DFT results

[MACE-MPA-0 (machine-learned potential)] hexagonal ZrIrGe (space group P6̄m2): compression modulus = 168 GPa
[DFT-PBEsol] tetragonal Mg₂Sc₂Au₃Zn (space group P4̄m2): lowest ω_opt(Γ) (< 0 if imaginary) = 40.64 cm-1, phonon resistivity ρ_ph perpendicular to c at room temperature = 17.99 μΩ cm, phonon-limited resistivity along the c axis at room temperature = 17.68 μΩ cm, λ = 0.448, electronic mean free path ℓ at room temperature = 6.512 nm
[optB86b-vdW] hexagonal MoN₂ (space group P6₃/mmc), uniaxial strain ε = +0.8% along [11̄00]: calculated band gap E_g = 1.1 eV
[DFT-HSE06] monoclinic ordered Al₀.₂₅Ga₀.₇₅Se (space group C2) (remark: without LO-TO splitting): ω_max(Γ) = 387 cm-1
[DFT-r2SCAN] Ba4YLu3O10 (space group C2): calculated band gap E_g = 2.9 eV
[DFT-r2SCAN] tetragonal VFe₂Cu (space group I4̄m2), constrained to the VCuPd₂ lattice (remark: doubtful): magnetic moment = 0.8 Bohr magnetons per atom
[DFT-PBEsol] tetragonal TiPd₂ (space group I4/mmm), uniaxial strain ε = -2% along [001]: DOS near E_F (about ±0.2 eV) = 0.702 states/eV per atom, avg. Fermi velocity v_F = 3.186 10⁵ m/s, E_strain = 2.897 meV/atom, σ_uniaxial (tensile > 0) = -3.271 GPa
[rVV10] trigonal Ge₂As₂S₅ (space group P3̄m1): CBM effective mass = 0.29 m0